| crystal | symmetry | case | method | remark | result |
|---|---|---|---|---|---|
| Cd2ZnWO6 | P21/c | Sb substituting for Zn, 1 in 4 | DFT-HSE06 | doubtful | calculated widest DOS gap near the Fermi level E_F 1.270 eV |
| luzonite Cu3AsS4 | - | Pt_Cu (site 1 of 2), 1 out of 12 | DFT-PBEsol | - | substitution energy E_sub 0.93 eV |
| PbCsBr3 | Cmcm | (100) surface, t_film = 6.7 Å | DFT-HSE06 | - | calculated band gap E_g 2.36 eV |
| MgLaZn2In | F222 | - | DFT-PBEsol | - | mean atomic volume 21.9 Å³/atom |